ωB97M-V/C-PCM//B3LYP-D4 predicts that the aqueous cleavage of the Sn-O bond of Sn(OH)3-OZn(OH)(H2O)2 (a cluster model of an oxide of In, Ga, Zn or Sn, such as IGZO or ITO) by H2O2 (keeping its O-O bond) (3 additional explicit water molecules, 1 M etchant, alternative to the lowest pathway found, incoming group binds to the metal first) (remark: this method missed its lab check; the metal has fewer neighbors than in many solids, so may react far more easily than its film; the metal may hold too few waters; ωB97M-V's barriers on metals are below measured ones; forms with a further bridge, which can be much lower, were left out) has a Gibbs energy barrier at 25 °C (largest rise from the reactants or any minimum reached first) of 48.6 kJ/mol.

ωB97M-V/SMD//B3LYP-D4 gives the aqueous cleavage of the Si-N bond of Si(OH)F2-NHSiH3 (a cluster model of silicon nitride) by HF2⁻ with NH4⁺ (3 further explicit waters, etchant at 1 mol/L, its parts already together, an alternative to the lowest path found, associative path) (remark: this method missed its lab check; ωB97M-V's Si-N barriers are far below those from measured etch rates) a Gibbs energy barrier at 25 °C (largest rise from the reactants or any minimum reached first) of 26.8 kJ/mol.

LC-ωPBE-D3(BJ)/SMD//B3LYP-D4 gives the aqueous cleavage of the Si-O bond of Si(OH)2F-OH by F⁻ with NH4⁺ (associative route in 1 M pre-associated etchant with 3 extra explicit solvent waters, an alternative to the lowest-lying route located) (remark: this method missed its lab check) a Gibbs energy barrier at 25 °C (largest rise from the reactants or any minimum reached first) of 59.6 kJ/mol.

PBE0-D3(BJ)/SMD//B3LYP-D4 predicts that the aqueous cleavage of the Si-O bond of SiH2(SiH3)-OH (a cluster model of silicon) by acid hydrolysis with H3O⁺ (3 further explicit waters, etchant at 1 mol/L, associative path) (remark: this method missed its lab check; probably too high, as the hydronium must stay beside the bond) has a Gibbs energy barrier at 25 °C (largest rise from the reactants or any minimum reached first) of 49.0 kJ/mol and a log10 of the Eyring rate per bond in s⁻¹ (25 °C, 1 mol/L of etchant) of 4.2.